PbLu2O4 in Pnma was studied in DFT-r2SCAN, where its formation energy from the elements equals -3.04 eV atom⁻¹.